Crystal	Space group	Method	Energy of mixing from YbCo2 and LuCo2 in the Fd-3m structure [meV/atom]
YbLuCo4	I-4m2	MACE-MPA-0 (machine-learned potential)	-27.69